DFT results

We ran DFT-r2SCAN on an O atom (bonded to 1 In and 2 Zn; 3.29 Å from the defect) at interstitial H (charge -1; as H on metal; nearest metals In at 1.7 Å, Zn at 2.8 Å, Ga at 3.6 Å and Ga at 3.8 Å) in amorphous InGaZnO4 of low density (4.75 g/cm³) (remark: such values missed their lab check; a learned potential made the glass; usually not the lowest form at this charge) and found that its quadrupole coupling C_Q of ¹⁷O is 4.63 MHz and its field-gradient asymmetry η is 0.32.